DFT results

compound	case	method	result
the gas-phase protolysis Rh(acac)(cod) + (CH3)3CNH2 → Rh((CH3)3CNH)(cod) + Hacac	Hacac: acetylacetone (enol), acac: acetylacetonate, cod: 1,5-cyclooctadiene	ωB97X-D3(BJ)	Rh-N distance (new bond in the first product) 1.94 Å; Rh-N Mayer bond order (new bond in the first product) 0.78; Hirshfeld charge on the Rh in the first product 0.35 e; H-O distance (new bond in the second product) 1.01 Å; H-O Mayer bond order (new bond in the second product) 0.86
protonolysis reaction Rh(NH2)2Cl(g) + NH3(g) → Rh(NH2)3(g) + HCl(g)	-	ωB97X-D3(BJ)	Rh-N distance (new bond in the first product) 1.83 Å; Rh-N Mayer bond order (new bond in the first product) 1.07; Hirshfeld charge on the Rh in the first product 0.37 e; H-Cl distance (new bond in the second product) 1.28 Å; H-Cl Mayer bond order (new bond in the second product) 0.99
reactant complex of the gas-phase protolysis Rh(Me-amd)(CO)2 + HBr → RhBr(CO)2 + HMe-amd	singlet; HMe-amd: N,N'-dimethylacetamidine, Me-amd: N,N'-dimethylacetamidinate	ωB97X-D3(BJ)	Rh-N distance (bond that the reaction breaks) 2.06 Å; Rh-N Mayer bond order (bond that the reaction breaks) 1.03; H-Br distance (bond that the reaction breaks) 1.48 Å; H-Br Mayer bond order (bond that the reaction breaks) 0.81; Rh-Br distance (bond that the reaction forms) 3.49 Å; Rh-Br Mayer bond order (bond that the reaction forms) 0.13